Simulation summary

Formula & Space group & System & Theory & Remark & Result \\
\hline
a single Au adatom at a B step (with a triangular microfacet) of Os(0001) & - & - & RPBE & the same calculation in r2SCAN+rVV10 missed its lab check on barriers & migration barrier on the upper terrace, by hopping 0.116 eV; ledge diffusion barrier, hopping at the foot of the step 0.337 eV; activation energy for hopping down over the step edge, starting at the upper edge 0.307 eV; ΔE_ES for the hopping mechanism, E_TS(descent) − E_TS(terrace) 0.013 eV \\
the aqueous equilibrium [VO(H2O)5]²⁺ + HPO4²⁻ ⇌ [VO(HPO4)(H2O)4] + H2O & - & ligand, in any protonation state: phosphate & ωB97M-V/SMD//B3LYP-D4 with no outer waters & this method missed its lab check; the method's mean absolute error on like measurements is 9.3 log units & log K for binding at 25 °C 19.8; standard Gibbs free energy of reaction at 25 °C -113.1 kJ mol⁻¹ \\
silicon-rich hydrogenated amorphous silicon nitride (SiN:H) with 13% H (modelled as Si52N56H16) & - & reaction Si-H + HCl → Si-Cl + H2 of one molecule with one Si-H bond, at one 1.49 Å bond picked as typical, with the attacked Si bonded to 1 H, 1 N and 2 Si, and the leaving H to 1 Si, at the transition state & r2SCAN+rVV10 & the glass is a bond-switching model & atoms-in-molecules (AIM) charge on the Si undergoing attack 1.02 e; net Bader charge on the departing H -0.12 e; Bader charge q of the Cl from the incoming molecule -0.68 e; Bader charge q(H) of the transferred atom 0.02 e \\
dissociation of adsorbed Al(CH₃)F into adsorbed AlF and CH₃ on the Al-terminated Ni₂Al₃(10-11) surface & - & - & r2SCAN+rVV10//rev-vdW-DF2 & the same calculation in rev-vdW-DF2 missed its lab check; the barrier may be too low, as DFT didn't follow the whole path & activation barrier relative to the adsorbed reactant 0.52 eV \\
MoHF₅ + SiH₄ → MoH₂F₄ + SiH₃F (gas-phase ligand exchange) & - & - & transition-state theory with Eckart tunneling on ωB97M-V//ωB97X-D3(BJ) & not checked against measurements; a lower saddle may exist & log10 per-collision reaction probability (HPL, 100 °C) -12.5; log10 per-collision reaction probability (HPL, 200 °C) -10.7; log10 per-collision reaction probability (HPL, 300 °C) -9.5; log10 per-collision reaction probability (HPL, 400 °C) -8.7 \\
IrAl & Pm-3m, #221 & silicon diffusion via vacancies, occupying the Al lattice site, associated with a missing Al atom & r2SCAN & - & silicon Bader net charge in the minimum-energy state 1.23 e; Si magnetic moment in the lowest-energy configuration 0 Bohr magnetons; ΔV_rel (ground state) -8.4 Å3; shortest Si–Ir interatomic distance in the most stable configuration 2.50 angstrom; shortest Si–Al interatomic distance in the most stable configuration 3.01 angstrom \\
(101) surface of α-cristobalite SiO₂ with a single-silanol density of 4.9 nm⁻² & - & etch step (*NH)SiF3 + H2O(g) → *NH2 + SiF3(OH)(g) (H2O breaking the last Si-N back bond), periodic slab with a lateral area of 1.63 nm² & HSE06-D3(BJ)//r2SCAN+rVV10 with a CCSD(T) cluster correction & not checked against measurements; the reference surface relaxed to a lower form & adsorption energy E_ads before reaction (negative = exothermic) -0.66 eV; reaction energy ΔE_r (free reactants → free products) 0.02 eV; reaction energy from separated reactants to adsorbed products -0.92 eV \\
w-AlN & - & O_N–Ti_Al complex, charge -1, spin 3/2, about C1 symmetry, nucleus: Al with 3 N at 1.90 to 1.95 Å and 1 O at 1.91 Å, 2.85 Å from the atom with the most spin & DD-PBE0 on HSE06 geometries & - & ²⁷Al C_Q 6.07 MHz; Voronoi spin population of the atom 0.211 electrons \\
hafnon (HfSiO₄) & - & Y_Hf–V_O complex, charge 0, spin 1/2, about Cs symmetry, nucleus: Si with 3 O at 1.61 to 1.62 Å, with the most spin & DD-PBE0 on HSE06 geometries & this charge is never the stable one & Voronoi spin population of the atom 0.555 electrons \\
surface reaction O₂(a) → 2 O(a) on rhodium (211) precovered with 1.7 MeCp per square nanometre & - & simulation cell of 1.78 nm² in the surface plane & r2SCAN+rVV10//rev-vdW-DF2 & the same calculation in rev-vdW-DF2 missed its lab check on clean surfaces' barriers; the layer has a lower arrangement that the search missed; counts from the reactant's rearranged layer; the top may be too high, as its layer is in a higher form than the reactant's; the slab's lower magnetic state isn't used & transition-state energy relative to the separately adsorbed products 2.80 eV \\
RhF₆* ⟶ RhF₅* + F* on a 12.6 nm⁻² H-precovered, Si-terminated RhSi(011) surface (MnP type, b < a < c) & - & simulation cell of 1.58 nm² in the surface plane & harmonic transition-state theory on optB88-vdW//rev-vdW-DF2 & the same calculation in rev-vdW-DF2 missed its lab check on clean surfaces' barriers; it may split as it lands; may be too fast, as any rise to the separated fragments isn't counted & log10(k_1/s⁻¹), forward step, T = 200 °C 11.1; log10(k_1/s⁻¹), forward step, T = 300 °C 11.4; log10(k_1/s⁻¹), forward step, T = 400 °C 11.6 \\
MgO & Fm-3m, #225 & F_O–Hᵢ complex, charge +1, spin 1/2, about C3v symmetry, nucleus: F with 1 H at 1.98 Å and 3 Mg at 2.05 Å, part of the defect, 1.98 Å from the atom with the most spin & HSE06 & this charge is never the stable one & Voronoi spin population of the atom 0.049 electrons; spin-up minus spin-down s occupation in the atom's PAW sphere 0.005 electrons; local p-channel spin population (PAW-sphere projection) 0.039 electrons \\
individual gallium atom adsorbed on Si(111) whose outermost atoms are each terminated by one fluorine atom & - & - & r2SCAN+rVV10 & this method missed its lab check on metal adatoms; may depend on the cell and k-mesh; an idealized termination & E_ads (vs. isolated atom, negative = bound) -1.492 eV \\
amorphous Ga-Zn-O with Ga:Zn = 1:5 & - & O atom (bonded to 3 Zn; 3.39 Å from the defect) at interstitial H (charge +1; as a hydroxyl; nearest metals Zn at 2.3 Å, Zn at 2.3 Å, Zn at 2.4 Å, Zn at 2.6 Å and Zn at 2.9 Å) & r2SCAN & not checked against measurements; a learned potential made the glass; without the cell's charged background, about 0.2 eV higher per unit of positive charge; with the core hole its sign may differ & initial-state chemical shift of the O 1s binding energy from its mean in the defect-free film -0.18 eV; defect-induced initial-state shift in the O 1s binding energy of the same atom 0.12 eV \\
Ge(100)-2×1 with both atoms of every dimer capped by a single H & - & reaction Ge-H* + InMe3 → Ge-Me* + InHMe2 (ligand's swap with surface hydrogen), 1.28 nm² slab cell & RPBE//r2SCAN+rVV10 & not checked against measurements & E_ads before reaction (negative = bound) 0.34 eV; net reaction energy including product desorption, from separated reactants to separated products 0.01 eV; reaction energy from separated reactants to adsorbed products, before desorption 0.56 eV; energy cost of desorbing the gaseous product from the surface -0.55 eV \\
CH₃* on Co/Si-terminated CoSi(100) precovered with 3.4 CO/nm² & - & simulation cell of 1.17 nm² in the surface plane & r2SCAN+rVV10//rev-vdW-DF2 & the same calculation in rev-vdW-DF2 missed its lab check on clean surfaces; the slab's lower magnetic state isn't used & E_ad (negative = bound) -2.45 eV; ΔE_ads relative to the clean surface (positive = weaker adsorption) -0.18 eV \\